First-principles data

## rhombohedral KTlI₂ (R3̄m)
HSE06 hybrid DFT results
mean atomic volume: 45.5 A^3/atom

## rhombohedral Hg₃CdSe₂Te₂ (R3m)
Stillinger-Weber (force field) results
remark: without LO-TO splitting
maximum zone-center phonon frequency (no LO-TO splitting): 239 cm^-1

## monoclinic C₄H₁₂AuN₂O₆ (C2/c)
HSE06+D3(BJ) results
E_f: -0.57 eV atom⁻¹

## tetragonal Y₂Cu₄Bi₅ (I4/mmm), with the lattice vectors of Y₂Cu₄Sb₅
r2SCAN+rVV10 results
calculated E_gap: 0.00 eV

## tetragonal Zn₂GeSnAs₄ (I4̄2m)
r2SCAN meta-GGA results
ρ: 5.411 g/cm³
avg. NN distance r_NN: 2.470 Å
unit-cell edge length a: 5.765 Å
c lattice constant: 11.48 Å
mean Sn-site bond distance (CN = 4): 2.638 Å

## tetragonal VRh₂Ga (I4/mmm)
r2SCAN meta-GGA results
E_f: -0.62 eV atom⁻¹

## tetragonal BaZnPb₆ (P4/mmm)
HISS+SOC results
density of electronic states g(E) within roughly 0.2 eV on either side of the Fermi level: 0.360 states/eV per atom

## Mo3Pt12Al (P4/mmm)
OFR2 results
net magnetization: 0.30 Bohr magnetons per atom

## LiBi2NbO6 (R3), R3 order with 50% unlike pairs
DFT (PBEsol) results
E_onset (α = 10 μm⁻¹): 2.985 eV
reflectivity R(λ = 589 nm): 24.11 %
index of refraction at 589 nm: 2.929
optical extinction coefficient at a wavelength of 589 nm: 0.000
index of refraction at 193 nm: 2.056
optical extinction coefficient at a wavelength of 193 nm: 2.005

## CdZn3S3Se (Cm)
G0W0+BSE results
index of refraction at 589 nm (excitons included): 2.551

## rhombohedral Au₂AgSn₄ (R3̄m)
r2SCAN meta-GGA results
E_f: -0.04 eV atom⁻¹

## monoclinic Cu₇Sn₃ (C2/m), +3% uniaxial deformation along [001]
HSE06 hybrid DFT results
calculated E_gap: 0.00 eV

## rhombohedral CoPdGeSi₃ (R3m), with the lattice vectors of CoNiGeSi₃
rVV10 results
density of electronic states g(E) within roughly 0.2 eV on either side of the Fermi level: 0.156 states/eV per atom

## rhombohedral InSbSe₂ (R3̄m)
r2SCAN meta-GGA results
single-crystal elastic constant C44: 35.83 GPa
isotropic Poisson ratio (VRH): 0.265
longitudinal wave velocity of the polycrystalline aggregate: 3.413 km/s
transverse acoustic velocity v_T in polycrystalline form: 1.929 km/s
Debye temperature from elastic wave velocities: 212.3 K

## tetragonal TaFe₆In (P4/mmm)
DFT (PBEsol) results
ρ: 10.29 g/cm³
avg. NN distance r_NN: 2.562 Å
unit-cell edge length a: 3.623 Å
c lattice constant: 7.759 Å
mean In-site bond distance (CN = 12): 2.622 Å

## Zr2CoNiSi2 (C2/m), +1.5% uniaxial strain along [100]
HSE06 hybrid DFT results
mean atomic volume: 14.7 A^3/atom

## anti-rutile Ti₂N, biaxial ε_∥ = +2.4%, (100) plane
DFT-LDA results
density of electronic states g(E) within roughly 0.2 eV on either side of the Fermi level: 0.525 states/eV per atom
elastic strain energy: 16.16 meV atom⁻¹
half-trace of the in-plane stress tensor (compression negative): 8.861 GPa

## In2Al4P3Sb3 (P3m1)
r2SCAN meta-GGA results
mean atomic volume: 26.5 A^3/atom

## monoclinic Cs₂CaZn₂S₄ (C2/m)
HSE06 hybrid DFT results
calculated E_gap: 3.59 eV

## wurtzite GaAs, strained +5.4% in shear between [0001] and [11̄00]
v2-sregTM results
E_onset (α = 10 μm⁻¹): 2.233 eV
reflectivity R(λ = 589 nm): 37.54 %
index of refraction at 589 nm: 4.137
optical extinction coefficient at a wavelength of 589 nm: 0.322
index of refraction at 193 nm: 1.082
optical extinction coefficient at a wavelength of 193 nm: 2.653
experiment: unstrained GaAs (zincblende, F-43m): refractive index = 3.6 (single crystal, n0)

## monoclinic Y₂TiMoCSi₂ (Cm)
PET-OMat-S (machine-learned potential) results
mean atomic volume: 17.8 A^3/atom

## rhombohedral GaAl₂C (R3̄m)
r2SCAN meta-GGA results
density of electronic states g(E) within roughly 0.2 eV on either side of the Fermi level: 0.108 states/eV per atom

## monoclinic Pb₅ZnSe₆ (C2/m), under uniaxial strain of +3% in the [001] direction, other dimensions fixed
DFT (PBEsol) results
electron effective mass m*: 0.15 m0

## triclinic InAl₂B₂As₅ (P1), ordered, space group P1, 63% unlike pairs
HSE06 hybrid DFT results
E_rel (reference: Cm ordering, 37% unlike pairs): -20.24 meV atom⁻¹